Simulation summary

interstitial F at the Σ9 (221)[1-10] symmetric tilt grain boundary in fluorite CoSi2, A = 1.27 nm² per solute by PBEsol (remark: not checked against measurements; the two sides sheared, so it depends on the coverage) => segregation energy from its most stable form, which pushes one Co off its site into an interstice, in bulk CoSi2 (negative if bound) (most stable site) -0.57 eV